beta-Mg3As2, element: H; HSE; average binding energy per H atom in the voids: -0.23 eV; relative volume change on filling with hydrogen: 119 %; computed E_g after H filling: 0.87 eV